DFT results

At the rVV10 level, ScTe2 in P-3m1 shows a density of 5.33 g/cm³, an energy above competing phases of 119 meV/atom and a states at Fermi level of 0.69 per eV per atom.